| crystal | symmetry | case | functional | remark | result | lab value |
|---|---|---|---|---|---|---|
| monoclinic TiO(100) surface | - | 16.7 Å film | PBEsol | - | average nearest-neighbor distance 2.019 Å; slab thickness between the outermost nuclei 14.83 Å; shortest interatomic distance 1.950 Å | - |
| GeSb2S2Te2 | R3m | sheet, 2 layers | HSE06 | doubtful: the step to a band edge, which was taken from another method's bands, may not hold here | theoretical bandgap energy 0.00 eV | - |
| C11b MoSi2 | - | - | PET-OMAD-S (machine-learned potential) | - | E_form -0.60 eV/atom | formation enthalpy = -131.5 kJ/mol, or -0.4543 eV/atom (tetragonal) |
| SrTe2O6 | Cmcm | - | PBEsol | - | average electronic part of the relative permittivity 4.642; polarization-averaged long-wavelength refractive index 2.154 | - |
| AlSc2YO6 | R3 | - | r2SCAN+rVV10 | - | CBM effective mass 1.70 m₀ | - |
| Si5C2Ge3 | I-4m2 | (100) surface, 7.1 Å film | PBE | - | density of states within about 0.2 eV of the Fermi energy 0.220 states/eV per atom | - |
| Hg2AsI | R3m | free-standing 2D crystal, 2 layers | LDA | - | theoretical bandgap energy 0.00 eV | - |
| ZnCd3TeS3 | R3m | - | PET-MAD-S 1.6+D3(BJ) (machine-learned potential) | - | transverse elastic wave velocity in the polycrystal 1.889 km/s; Debye temperature from elastic constants 214.9 K | - |
| Ti2TaSi3C6 | P3m1 | - | PBEsol | doubtful | density of states within about 0.4 eV of the Fermi energy 0.181 states/eV per atom | - |
| CaMgCdS3 | P-62m | - | BLYP | - | harmonic average of the effective mass of holes over crystal directions 0.734 m₀ | - |
| MgO | - | (001)-cut slab, about 8 Å thick | PBE | - | electron affinity (EA) 1.62 eV | - |
| LaTi2TaO8 | I-4m2 | Sb substituting for Ti (site 1 of 2), 1 in 6 | PBE | doubtful | total spin magnetic moment of the cell 0.109 μB; maximum site-projected spin moment 0.022 μB | - |
| Fe4ScGd | F-43m | neutral vacant Gd site, 24-atom cell | PBEsol | not the ground state | mean radial displacement of the defect's first coordination shell (positive outward) -0.082 Å; largest displacement of a host atom 0.378 Å | - |
| Cs8N2BrCl | F-43m | - | PBEsol | - | E_form -0.20 eV/atom | - |
| CoScSi(010) surface | Pnma | 7.9 Å film | PBE | - | density of states within about 0.2 eV of the Fermi energy 0.894 states/eV per atom | - |
| LaSbO4 | Pbcn | - | r²SCAN | - | harmonic average of the effective mass of holes over crystal directions 1.373 m₀ | - |